When Mg3BN3 (P4/mmm) is calculated with DFT-r2SCAN, the effective mass of electrons is 0.30 m0.
When a neutral Pt vacancy (V_Pt) in U2PtC2 (I4/mmm) (25-atom supercell) is calculated with DFT-PBEsol, the mean outward relaxation of the nearest neighbours around the defect is 0.169 angstrom and the largest host-atom relaxation distance is 0.169 angstrom.
When the (110) face of Fr2NbBr6 (Fm-3m) (slab thickness = 11.4 Å) is calculated with DFT-HSE06, the mean density of states in a window of roughly ±0.2 eV centred on EF is 0.590 states/eV per atom.
When a N substitutional on O (N_O) (site 3 of 4) in dolerophanite (Cu2SO5) (1/20 substitution) is calculated with SevenNet-l3i5 (machine-learned potential), the substitution energy E_sub is 3.96 eV.
We ran HISS+SOC on the (100) surface of LaPdSb2 (P4/nmm) (9.0 Å film) and found that its mean density of states in a window of roughly ±0.2 eV centred on EF is 0.507 states/eV per atom.
We ran DFT-r2SCAN on neutral antisite P on the Mn sublattice (P_Mn) in SrMnP (P4/nmm) (24-site supercell, all Δμ = 0 relative to the elemental phases) (remark: doubtful: it includes the strain energy of another functional's geometry) and found that its E_form is 1.64 eV.
When the (101) face of Ir3Si (I4/mcm) (slab thickness = 6.6 Å) is calculated with DFT-HSE06 (remark: doubtful: it includes the strain energy of another functional's geometry), the surface formation energy is 2.59 J/m².
We ran BLYP on HfZr5NbN7 (R3m) and found that its mean density of states in a window of roughly ±0.4 eV centred on EF is 0.348 states/eV per atom.
When Hf substituting for Ag (4-fold site) in Ag6SiSO8 (I41/amd) (1 in 12) is calculated with DFT-HSE06, the calculated max. energy gap near EF is 0.396 eV and the calculated occupied-unoccupied gap is 0.000 eV.
We ran PET-MAD-S 1.6 (machine-learned potential) on ZrTiPt2Si2 (R3m) and found that its bulk modulus is 171 GPa.
We ran optB88-vdW on a Nb substitutional on Ti (Nb_Ti) in HfTi2B4 (Immm) (1/10 substitution) (remark: doubtful: it includes the strain energy of another functional's geometry) and found that its substitution energy E_sub is 0.13 eV.
We ran DFT-HSE06 on BaMg4Ge2Si (P4/mmm) and found that its mean density of states in a window of roughly ±0.4 eV centred on EF is 0.120 states/eV per atom.